NaLiTe in Pnma was studied in r2SCAN meta-GGA, where its magnetization M equals 0.0 μ_B/atom. Within HSEsol, KAu3S2 in R-3m is found to have a computed smallest valence-to-conduction band separation at the same k-point of 2.19 eV and a density ρ of 6.74 g cm⁻³. Within r²SCAN+U fit to orders, MnFeVO5 in No. 15 (transition: Néel) is found to have a T_N^MF (total-energy mapping) of 411 K, a θCW (fit to energies of magnetic configurations) of -514 K, a magnon band width W_mag (fit to spin configurations) of 52 meV and a spin-wave speed c from a spin model fitted to the energies of magnetic orderings of 11.2 km/s. Within HSE06 hybrid DFT, PbHgF3 in No. 12 is found to have a magnetization M of 0.0 μ_B/atom.